Computed values

DFT (PBEsol) run on non-centrosymmetric orthorhombic Pca21 ZrO₂ with Se on 3.12% of the anion positions, supercell of Zr₃₂O₆₂Se₂, σ_ij = 0 for all components finished: mean strain-clamped static permittivity, electronic plus ionic = 29.2, static relative permittivity ε_r along the long axis a at constant strain = 24.8, κ along b (static, fixed strain) = 29.9, clamped static relative permittivity along the polar axis c = 32.8